[r2SCAN+rVV10] hexagonal Mo1 Se4 V1 [#187]: net spin moment = 0.17 μ_B/atom
[DFT (PBE)] Cs2AgAuI3Cl3 [Amm2], Amm2 order with 33% unlike pairs: theoretical density = 4.547 g/cc, average nearest-neighbor distance = 2.791 Å, a-axis lattice constant = 11.61 Å, b-axis lattice constant = 11.40 Å, unit-cell parameter c = 11.67 Å
[DFT (PBE)] Sr3Co11B4 [P6/mmm]: mean atomic volume = 12.6 Å^3/atom
[DFT (PBEsol)] orthorhombic Hf1 O4 Zr1 [#65], +2% [100] uniaxial strain: lowest zone-center optical phonon frequency (negative if imaginary) = 109.2 cm⁻¹, mean high-frequency relative permittivity = 4.922, isotropically averaged refractive index n(λ → ∞) = 2.219
[DFT (r2SCAN)] tetragonal Ag2 Cs2 Te4 Ti1 [#132]: average electron effective mass = 0.87 m_e
[GLLB-SC] orthorhombic Al2 In1 N3 [#36], under biaxial strain of +1% in the (001) plane: orientationally averaged effective hole mass (harmonic average) = 0.736 m_e
[DFT (PBEsol)] monoclinic Al1 C2 Si1 Ti4 [#6], pressurized to 10 GPa: longest C bond length in the first coordination shell = 2.066 Å, ΔV/V = -5.548 %
[DFT (PBEsol)] GaAlSb2 [Cm] (remark: doubtful): average electron effective mass = 0.13 m_e